Calculated properties

formula, space group, theory, remark, net spin moment [μB/atom]
Ga2SSe3Tl2, Aea2, r²SCAN, -, 0.00
BiRh4Te7, R3, r²SCAN, -, 0.00
AlCuNi2, I4/mmm, r²SCAN, -, 0.00
C8KNb12Se8, P-3m1, r²SCAN, -, 0.00
TlBe31AsTe31, P1, r²SCAN, -, 0.00
Hf2O6Th, P-31m, PBE0, -, 0.00
CaEr2S4, Pnma, r²SCAN, 4f moments left out, 0.00
MoPoO5, P21/c, r²SCAN, -, 0.00
BeCu2SiTe4, I-4, HSEsol, -, 0.00
AlBiS3, Ama2, r²SCAN+rVV10, -, 0.00
As48La4MgRh6Ru9, R-3, r²SCAN, -, 0.00
HfSbSc, P4/nmm, r²SCAN, -, 0.00